Calculated properties

Ga4Mn3(10-11) slab (R-3m, rhombohedral), 3.5 Å film; HISS; workfunction: 4.1 eV
AlZn2Pt5(100) slab (Pbam, orthorhombic), 13.5 Å film; HISS; workfunction: 5.0 eV
Zn3Cu2Au3(10-10) slab (P-62m, hexagonal), 12.1 Å film; HSE06 (remark: doubtful: the k-mesh, or the interpolation on it, may be too coarse); workfunction: 4.3 eV
NiLa3Si3(010) slab (Imm2, orthorhombic), 8.7 Å film; PBEsol; workfunction: 3.2 eV
CuWTa2, film, in (110) orientation,, about 9 Å thick, with Rh for the outermost Cu; r2SCAN; workfunction: 4.8 eV
In2AuBaGe(100) slab (I4mm, tetragonal), 4.7 Å film; PBEsol; workfunction: 3.7 eV
Ca5Zn4Ge (P4/mmm), (110) surface, 7.6 Å film; r2SCAN; workfunction: 3.1 eV
SnNb4C2P(11-20) slab (P-6m2, hexagonal), 6.5 Å film; HSE06; workfunction: 4.0 eV
Al4RhRu3(100) slab (I4/mmm, tetragonal), 4.2 Å film; HISS; workfunction: 4.7 eV
Fe4Ni5 (Immm), (010) surface, 13.2 Å film; r2SCAN (remark: doubtful: a label or description may not fit the structure that was computed); workfunction: 4.1 eV
Al4ScY3(110) slab (P4/mmm, tetragonal), 12.4 Å film; PBEsol; workfunction: 3.6 eV
Al2ScSi2(10-11) slab (P-3m1, trigonal), 9.3 Å film; rev-vdW-DF2; workfunction: 3.8 eV